First-principles data

low-density amorphous InGaZnO₄ (5.24 g/cm³), O atom (bonded to 2 Ga and 1 Zn; 2.97 Å from the defect) at an O vacancy (charge +2; the missing O was bonded to 2 Ga and 2 Zn; nearest metals Zn at 1.8 Å, Zn at 2.5 Å, Ga at 2.5 Å, Ga at 2.6 Å and Zn at 3.5 Å)
functional: HSE06 on r²SCAN geometries
remark: such values missed their lab check; a learned potential made the glass; includes a lasting rearrangement of the glass; the sign means little, as η is near 1
C_Q (e²qQ/h) of ¹⁷O: 5.07 MHz